DFT results

Formula	Symmetry	System	Method	Remark	Result
AlB3P4	No. 215	+1% uniaxial strain along [111]	B3PW91	-	calculated lowest direct bandgap 2.208 eV
TaWMo2Se8	No. 25	+2.25% shear strain between [100] and [001]	r2SCAN+rVV10	doubtful	density of states N(E) averaged over approximately EF ± 0.4 eV 0.257 states/eV per atom
MoAl2	I41/amd	at 4 GPa	EAM (force field)	doubtful: it relaxed to a cell whose proportions differ from the given one's by over 8%	atomic volume 16 Å^3/atom
6H-SiC	P63mc	-	DFT (PBEsol)	-	total energy with respect to the R3m structure -0.16 meV per atom